## K3Tl(TeO3)2 (P-3)
r2SCAN meta-GGA results
calculated band gap E_g: 3.11 eV